Simulation summary

DFT (r2SCAN) run on TlCr3Se5 (C2/m) finished: bulk-to-shear modulus ratio = 1.66, longitudinal sound velocity = 3.66 km/s, transverse wave speed cT = 2.12 km/s, average sound speed v_avg = 2.35 km/s, Debye temperature θD = 249 K, amorphous limit of the lattice thermal conductivity = 0.55 W/(m·K)
DFT (r2SCAN) run on SrCu2In2 (C2/m) finished: ρλ product along the least favorable axis = 15.5 ×10⁻¹⁶ Ω m²
DFT (r2SCAN) run on monoclinic Cr₂Pu₅S₁₂ (C2/m) finished: me* = 12.00 m_0
DFT (r2SCAN) run on hexagonal Nb₂V₃Pt (P6₃/mmc) finished: enthalpy of formation = -0.35 eV atom⁻¹
hybrid DFT (HSE06) run on orthorhombic SrGa₂S₄ (strontium thiogallate) (Fddd) finished: calculated energy gap = 3.99 eV; vs observed: band gap = 4.4 eV (orthorhombic)
DFT (r2SCAN) run on tetragonal NbMnGa₂ (P4/mmm) finished: mean net atomic charge of Nb from Bader analysis = 0.66 e, mean net atomic charge of Mn from Bader analysis = 0.28 e, mean net atomic charge of Ga from Bader analysis = -0.47 e
DFT (r2SCAN) run on Hf8C2O (C2/m) finished: mean net atomic charge of Hf from Bader analysis = 0.77 e, mean net atomic charge of C from Bader analysis = -2.31 e, mean net atomic charge of O from Bader analysis = -1.52 e
r2SCAN+rVV10 run on LiTlThCl6 (P-31c) finished: average atomic basin volume of lithium from Bader analysis = 3.7 Å³, average atomic basin volume of thallium from Bader analysis = 32.5 Å³, average atomic basin volume of thorium from Bader analysis = 20.2 Å³, average atomic basin volume of chlorine from Bader analysis = 34.8 Å³
DFT (r2SCAN) run on tetragonal Ni₂Pt₃Zn (P4/mmm) finished: spectral reflectance R(λ) at 450 nm = 63 %, spectral reflectance R(λ) at 550 nm = 63 %, spectral reflectance R(λ) at 633 nm = 61 %, spectral reflectance R(λ) at 650 nm = 63 %
DFT (r2SCAN) run on CePd2P2 (I4/mmm) finished: ε1 at 633 nm = 0.99, optical dielectric constant (imaginary part, 633 nm) = 16
DFT (r2SCAN) run on VFeIrZn (F-43m) finished: ε1 at 633 nm = 3.9, optical dielectric constant (imaginary part, 633 nm) = 30
r2SCAN+rVV10 run on rhombohedral RbIn₂AcCl₆ (R3) finished: per-atom electron population of the occupied Rb(4p) states = 6.0, barycentre of the filled part of the Rb 4p band referenced to the valence band edge Ev = -9.74 eV, per-atom electron population of the occupied In(5s) states = 1.9, barycentre of the filled part of the In 5s band referenced to the valence band edge Ev = -1.89 eV, per-atom electron population of the occupied In(5p) states = 0.8, per-atom electron population of the occupied Ac(6d) states = 1.5